Compound  Space group  Case  Theory  Remark  Result
alpha-Al2O3  R-3c  Ga-vacancy pair (Ga_Al–V_O), charge state -2  r²SCAN  such values missed their lab check, which had only other elements  initial-state chemical shift of the aluminum 2p binding energy for one atom 2.5 Å from the centre of the defect, referenced to the perfect lattice -1.71 eV; initial-state chemical shift of the aluminum 2p binding energy, referenced to the perfect host, for the atom with the 3rd highest value among 3 distinct kinds located 2.8 Å from the centre of the defect -2.00 eV; initial-state Al 2p core-level shift (ΔBE) from pristine bulk for one atom in the shell 2.8 Å from the defect center, ranked 2nd of the shell's 3 site classes by decreasing value -1.21 eV; initial-state Al 2p core-level binding-energy shift relative to the perfect crystal (single atom 2.8 Å from the defect center, highest value among 3 inequivalent sites at that distance) -0.70 eV; initial-state chemical shift of the aluminum 2p binding energy for one atom 3.0 Å from the centre of the defect, referenced to the perfect lattice -0.48 eV; initial-state chemical shift of the aluminum 2p binding energy for one atom 3.1 Å from the centre of the defect, referenced to the perfect lattice -1.09 eV
wurtzite AlN  P63mc  Be on Al's site next to S on N's site, charge 0  r²SCAN  such values missed their lab check, which had only other elements  average initial-state Al 2p core-level shift (CLS, binding-energy scale) from pristine bulk for 2 atoms in the shell 2.8 Å from the defect center, lower in value of the shell's 2 environments 0.21 eV; Al 2p BE(defective) − BE(pristine), initial state only, single atom, higher-valued of 2 kinds of site at 2.8 Å from the defect centre 0.27 eV; initial-state chemical shift of the aluminum 2p binding energy for one atom 2.9 Å from the centre of the defect, referenced to the perfect lattice 0.14 eV; Al 2p ΔBE (initial state, defective minus perfect crystal, 2-atom average at 3.1 Å from the defect center) -0.09 eV; Al 2p ΔBE (initial state, defective minus perfect crystal, 2-atom average at 3.5 Å from the defect center) -0.19 eV; Al 2p ΔBE (initial state, defective minus perfect crystal, 2-atom average at 3.7 Å from the defect center) -0.25 eV